Simulation summary

formula, case, method, remark, ¹¹⁵In quadrupole coupling C_Q (eQV_zz/h) [MHz]
amorphous InGaZnO4, "In atom (bonded to 5 O; 3.18 Å from the defect) at an O vacancy holding one H (charge -1; as H on metal; the missing O was bonded to 1 In, 1 Ga and 1 Zn; nearest metals In at 1.8 Å, Zn at 1.9 Å, Ga at 2.1 Å, In at 2.7 Å and In at 3.5 Å)", HSE06 on r²SCAN geometries, "such values missed their lab check, which had only other elements; a learned potential made the glass; it may ionize in a larger cell; metals trap two of the electrons, and in HSE06 such forms are almost never as stable as charge +1", -164